DFT results

When ordered Ge0.5Si0.5O2 (Cmmm) is calculated with PBE0, the calculated smallest direct gap is 5.419 eV.